DFT results

Task: estimate the DFT (PBEsol) result for Pᵢ⁰ in In₆AlPAs₆ in P1 (28-atom supercell, elemental reference states).
Answer: E_f 2.10 eV

Q: What does DFT (PBEsol) give for MnZnS₂ in P4/mmm?
A: The N(E) within ~0.4 eV of E_F is 0.338 states/eV per atom, the spin polarisation near the Fermi level is -14.23 % and the highest spin magnetic moment among all atomic sites is 3.872 μB.

Experiment gives bulk GeTe (R3m) an optical gap of 0.8 eV (crystalline, approximate absorption edge, probably Burstein-shifted above the true gap).
Task: estimate the HSE06@PBE result for the (11-20) surface of α-GeTe in R3m (16.9 Å film).
Answer: theoretical E_gap 1.08 eV

Q: What does HSE03 give for the (010) surface of YScInN3 in Imm2 (4.7 Å film)?
A: The ionization energy is 4.23 eV.